First-principles data

Q: What does transition-state theory on optB88-vdW//r2SCAN+rVV10 give for the reaction [C6H5N]H* + MoO2Cl2 → [C6H5N]MoO2Cl* + HCl at a full inhibitor layer of aniline (bound by aniline → C6H6N* + ½ H2; 2.0 per nm²) on bare Co(0001) (1.47 nm² cell, gas at 10 Pa) (remark: not checked against measurements; from a constrained structure, not a true saddle; with estimated vibrations)?
A: The Arrhenius activation energy of the reaction from the adsorbed state (400 °C) is 0.60 eV, the log10 of the rate constant of the reaction from the adsorbed state in s⁻¹ (400 °C) is 8.7, the log10 of the reverse rate constant in s⁻¹ (400 °C) is 6.0 and the log10 of the reaction probability per collision (400 °C) is -0.1.

Q: What does r2SCAN+rVV10 give for one Ar atom in densified SiO2 glass (at one cell's bottleneck, in a ring of 8 Si and 8 O atoms, centred 1.71 Å from the nearest atom of the undisturbed glass, closest contact Ar to O 2.52 Å) (remark: not checked against measurements; the glass is a bond-switching model)?
A: The barrier to permeation (highest point of the easiest path through the glass, relative to the free gas) is 2.02 eV, the barrier to diffusion (highest point of the easiest path through the glass, relative to the lowest site) is 2.17 eV and the zero-point correction to the barrier to permeation is 0.03 eV.

Q: What does r2SCAN+rVV10 give for the 180° domain wall on (010) in polar orthorhombic (Pca21) ZrO2 (with the tetragonal pattern reversed and the polar layers shifted by half a cell, strained across the polar axis by +3% along a and 0% along b) (remark: not checked against measurements)?
A: The computed band gap (of a single domain, on the supercell's k-mesh) is 4.37 eV, the computed band gap (with the walls, on the supercell's k-mesh) is 4.18 eV, the valence band edge relative to a single domain's is 0.08 eV and the conduction band edge relative to a single domain's is -0.10 eV.

Task: estimate the PBE0-D3(BJ)//ωB97X-D3(BJ) result for the gas-phase dissociative electron attachment e⁻ + AlMe3(CO) → AlMe2(CO) + CH3⁻ (remark: not checked against measurements).
Answer: thermochemical threshold energy at 0 K 2.86 eV